DFT results

(100)-oriented Au4Ag7Sb surface (C2/m), 13.0 Å film by r²SCAN => surface energy 0.98 J/m²
BaSrMgAs2 (Cmc21), (010) surface, 17.3 Å film by HSE => surface energy 0.67 J/m²
(100)-oriented ordered CdSe0.6Te0.4 surface (I-4m2), 4.4 Å film by DFT-LDA (remark: doubtful: it includes the strain energy of another functional's geometry) => surface energy 0.33 J/m²
HfRuSi (Pnma), (010) surface, 8.1 Å film by mBEEF (remark: doubtful: it includes the strain energy of another functional's geometry) => surface energy 2.61 J/m²